DFT results

With PET-OMAD-S+D3(BJ) (machine-learned potential), we obtain for K4InTaCl12 (R-3m) a volume of 26 Å³/atom.
Calculations on GeBiSb3Te7 (P3m1) (+1% equibiaxial strain in (0001)) with rev-vdW-DF2 yield a volume of 32 Å³/atom.